DFT results

Task: estimate the r²SCAN result for IrSi2 [P4/mbm].
Answer: energy of formation -0.52 eV/atom

Task: estimate the r²SCAN result for interstitial C (C_{i}) in tetragonal ZrNi4As2 [P4_2/mnm, No. 136].
Answer: binding energy of one added C atom -2.35 eV, volume that one added C atom takes up 11.9 Å³ and change of the cell's net moment with one C atom added -3.56 μB

Q: What does r²SCAN give for LiInTe2 [Pna21]?
A: The energy of formation is -0.78 eV/atom.

Q: What does HSE06 give for hexagonal GeMo3O8 [P6_3mc, No. 186]?
A: The energy of formation is -1.76 eV/atom.